First-principles data

Te in #221 by DFT (LDA) → mean density of states in a window of roughly ±0.2 eV centred on EF 0.534 states/eV per atom, mean Fermi speed 16.28 10⁵ m/s
GeCP2H5I3 in Amm2, on the lattice of SnCP2H5I3 by DFT-r2SCAN → hole conductivity effective mass (directional harmonic mean) 0.846 m_e
rutile GeO2 in P42/mnm, at 7.5 GPa by DFT-HSE06 → calculated band gap 3.96 eV [observed: GeO2 (rutile, P42/mnm) at ambient pressure: band gap 4.68 eV]
TiSSe, sheet, -2.4% uniaxial strain in its plane, at right angles to a shortest lattice vector by DFT-PBEsol → lattice parameter a 3.420 Å, cell parameter along the b axis 5.774 Å, average nearest-neighbor distance 2.427 Å, z_max − z_min of the atomic positions 3.183 Å, shortest Ti–X distance (X in the first shell) 2.382 Å, maximum distance from Ti to its first-shell neighbors 2.551 Å